compound & system & theory & remark & energy of the saddle point relative to the starting site (without zero-point energy) [eV] \\
\hline
P diffusing outward at the Si-terminated (111) surface of TiSi2 in the C54 structure & axes a < b < c, 1.5 P atoms/nm², from its most stable site 2.15 to 4.3 Å deep to that up to 2.15 Å deep & rev-vdW-DF2 & not checked against measurements; the clean surface is partly reconstructed; metastable, as a structure with a displaced host atom lies over 1 eV lower; the saddle leads to a state with a displaced host atom; not the effective barrier, as the route passes a lower minimum that would trap the atom & 0.01 \\